First-principles data

- Ge5F12 (P21/c, No. 14): r2SCAN and r2SCAN+rVV10 ε(0) 20.7
- SnSO4 (P-1): r2SCAN+rVV10 cV(298 K) 0.472 kJ/(kg K)
- Cr2S2IBr (Pmm2, No. 25), absolute temperature 600 K: r2SCAN+rVV10 phonon frequency at 50% of cumulative κ_lat (grain size 100 nm) 90 cm-1, phonon frequency at 90% of cumulative κ_lat (grain size 100 nm) 229 cm-1
- LaPdBi (F-43m, No. 216): r2SCAN+rVV10 and r2SCAN (remark: signs depend on the cell's orientation) piezo coefficient d14 5.9 pC/N
- Li2CrCl4 (C2/c): r2SCAN+U Cl a-axis RMS displacement at 298 K 0.128 Å, r.m.s. amplitude of vibration of chlorine parallel to the b axis at 298 K 0.129 Å, 298 K rms displacement ⟨u_c²⟩^(1/2) of chlorine atoms 0.139 Å
- Ba4ZrAs4 (P42/nmc, No. 137), absolute temperature 300 K: r2SCAN+rVV10 frequency ω at which the normalized cumulative κL reaches 50% 27 cm-1, frequency ω at which the normalized cumulative κL reaches 90% 77 cm-1
- beta-Bi2O3: r2SCAN mean vibrational wavenumber of the Bi sublattice 107 cm-1, mean vibrational wavenumber of the O sublattice 351 cm-1
- LuPtIn (P-62m, No. 189): r2SCAN plasma frequency along the a axis 3.3 eV, plasma frequency ωp along c 5.5 eV